We ran r²SCAN on iron in an interstitial position in amorphous Al40O60 (mean over sites) (remark: the same calculation in HSE06 failed its lab check; a learned potential made the glass) and found that its transition level ε(3+/2+) measured from the VBM is 0.51 eV, its transition level ε(2+/+) measured from the VBM is 2.61 eV and its transition level ε(+/0) measured from the VBM is 3.83 eV.
When amorphous 58.7In2O3·41.3ZnO is calculated with r²SCAN+rVV10 (remark: a learned potential made the glass), the harmonic lattice specific heat CV at 100 K is 0.179 J/(g K), the harmonic lattice specific heat CV at 150 K is 0.256 J/(g K), the harmonic lattice specific heat CV at 200 K is 0.313 J/(g K), the harmonic lattice specific heat CV at 250 K is 0.354 J/(g K), the harmonic lattice specific heat CV at 300 K is 0.383 J/(g K) and the harmonic lattice specific heat CV at 400 K is 0.418 J/(g K).
When amorphous 84.4SiO2-6.9La2O3-5.8Al2O3-2.9B2O3 (mol%) is calculated with r²SCAN+rVV10 (remark: a learned potential made the glass), the volumetric mass density is 2.793 g/cm3, the elastic modulus is 64.650 GPa, the ⟨CN_cation⟩ is 4.234, the average bond length d_avg is 1.788 Å and the formation energy E_f is -3.067 eV per atom.
When a phosphorus substitutional on aluminum in amorphous Al42.86N14.29O42.86 (mean over sites) is calculated with HSE (remark: this method failed its lab check in oxides; a learned potential made the glass; often metastable), the transition level ε(0/-) measured from the VBM is 4.42 eV and the transition level ε(0/-) measured down from the CBM is 0.15 eV.
When amorphous Si8C63N7H22 (density 1.987 g/cm³) is calculated with r²SCAN+rVV10 (remark: a learned potential made the glass; this method failed its lab check; its conductivities tend to be low), the Allen–Feldman thermal conductivity κAF at T = 600 K is 1.37 W/(m·K).
We ran r²SCAN+rVV10 on amorphous La53Te47 oxide (remark: a learned potential made the glass) and found that its minimum thermal conductivity κ_min at 300 K from the Cahill model is 0.58 W/(m·K), its high-temperature limit of the Cahill-Pohl minimum thermal conductivity is 0.60 W/(m·K), its longitudinal speed of sound is 3.48 km/s and its transverse sound velocity is 1.83 km/s.
When amorphous Al55La23Mg22 oxynitride with 7% N is calculated with r²SCAN+rVV10 (remark: a learned potential made the glass), the minimum thermal conductivity κ_min at 300 K from the Cahill model is 1.1 W/(m·K), the high-temperature limit of the Cahill-Pohl minimum thermal conductivity is 1.3 W/(m·K), the longitudinal speed of sound is 6.25 km/s and the transverse sound velocity is 3.35 km/s.
We ran r²SCAN+rVV10 on amorphous Ge26Te74 (remark: a learned potential made the glass; its conductivities tend to be high) and found that its minimum thermal conductivity κ_min at 300 K from the Cahill model is 0.24 W/(m·K), its high-temperature limit of the Cahill-Pohl minimum thermal conductivity is 0.24 W/(m·K), its longitudinal speed of sound is 2.21 km/s and its transverse sound velocity is 1.20 km/s.
We ran r²SCAN+rVV10 on amorphous Sb60Se40 (remark: a learned potential made the glass; its conductivities tend to be high) and found that its minimum thermal conductivity κ_min at 300 K from the Cahill model is 0.29 W/(m·K), its high-temperature limit of the Cahill-Pohl minimum thermal conductivity is 0.29 W/(m·K), its longitudinal speed of sound is 2.47 km/s and its transverse sound velocity is 1.34 km/s.
We ran r²SCAN+rVV10 on amorphous 37.3ZnO-18Ga2O3-15.3In2O3-29.3SnO2 (mol%) (remark: a learned potential made the glass) and found that its harmonic lattice specific heat CV at 500 K is 0.490 J/(g K) and its harmonic lattice specific heat CV at 600 K is 0.505 J/(g K).
When amorphous C79H21 (density 2.171 g/cm³) is calculated with r²SCAN+rVV10 (remark: a learned potential made the glass), the minimum thermal conductivity κ_min at 300 K from the Cahill model is 1.9 W/(m·K), the high-temperature limit of the Cahill-Pohl minimum thermal conductivity is 3.7 W/(m·K), the longitudinal speed of sound is 11.6 km/s and the transverse sound velocity is 6.78 km/s.
When amorphous Sn78Al22 oxide is calculated with r²SCAN+rVV10 (remark: a learned potential made the glass), the harmonic lattice specific heat CV at 500 K is 0.493 J/(g K) and the harmonic lattice specific heat CV at 600 K is 0.512 J/(g K).
When Ti on Hf's site in amorphous HfO2 (mean over sites) is calculated with HSE (remark: this method missed its lab check; a learned potential made the glass), the Et − EV, vertical transition -2 → -1 is 4.19 eV and the vertical transition level (-2 → -1), depth below the conduction band minimum is 1.43 eV.
We ran r²SCAN+rVV10 on amorphous Si14As9Te71S6 (remark: a learned potential made the glass; its conductivities tend to be high) and found that its minimum thermal conductivity κ_min at 300 K from the Cahill model is 0.24 W/(m·K), its high-temperature limit of the Cahill-Pohl minimum thermal conductivity is 0.24 W/(m·K), its longitudinal speed of sound is 2.19 km/s and its transverse sound velocity is 1.21 km/s.
We ran r²SCAN+rVV10 on amorphous Sn14As5Se72Te9 (remark: a learned potential made the glass) and found that its harmonic lattice specific heat CV at 500 K is 0.277 J/(g K) and its harmonic lattice specific heat CV at 600 K is 0.278 J/(g K).
When amorphous Co81Nb14Al5 is calculated with r²SCAN (remark: a learned potential made the glass), the harmonic lattice specific heat CV at 100 K is 0.224 J/(g K), the harmonic lattice specific heat CV at 150 K is 0.299 J/(g K), the harmonic lattice specific heat CV at 200 K is 0.337 J/(g K), the harmonic lattice specific heat CV at 250 K is 0.358 J/(g K), the harmonic lattice specific heat CV at 300 K is 0.371 J/(g K) and the harmonic lattice specific heat CV at 400 K is 0.384 J/(g K).